{"compound": "Mo2O3", "space_group": "R-3c", "system": "element: Mo", "method": "PBEsol+U+V (U and V by linear response)", "Eg (PBEsol+U+V) [eV]": 3.78}
{"compound": "tetragonal FeCsGe2O6", "space_group": "I41/a", "system": "element: Fe", "method": "PBEsol+U+V (U and V by linear response)", "Eg (PBEsol+U+V) [eV]": 3.52}